DFT results

r2SCAN meta-GGA predicts that AlNb (#65) has an Al NQCC (absolute value) of 10.2 MHz and a highest ν_NQR(Al) of 3.05 MHz.
r2SCAN meta-GGA gives Al2Pt3Mn (#74) a DOS at the Fermi level (SOC included) of 0.30 per eV per atom and an atomization energy per atom with SOC of 5.24 eV per atom.
r2SCAN meta-GGA predicts that InBaLi (#139) has a spectral width of the hyperbolic regime of 0.00 eV and an average imaginary part of the interband relative permittivity (800–2500 nm) of 19.
r2SCAN meta-GGA gives Nb2AuN (Cmcm) a DOS at the Fermi level (SOC included) of 0.50 per eV per atom.
r2SCAN meta-GGA predicts that Ni3Y5 (#193) has a mean net atomic charge of Y from Bader analysis of 1.25 e and a mean net atomic charge of Ni from Bader analysis of -2.01 e.
HSE06 hybrid DFT predicts that NiY2F8 (#12) has a calculated band gap of 6.3 eV.
r2SCAN+U gives MnNiMg14O16 (#123) a ΔE to next VB (same spin) of 0.14 eV.
r2SCAN+rVV10 predicts that HgTlLiS2 (#12) has an average electron effective mass of 0.39 mₑ.